compound & space group & case & functional & E$_{surf}$ [J m⁻²] \\
\hline
BaIr2Ga2 & I4/mmm & (001) surface & PBE & 0.76 \\
MgNi$_{2}$Ga (111) surface & Fm$\bar{3}$m, no. 225 & non-spin-polarized & r2SCAN & 1.58 \\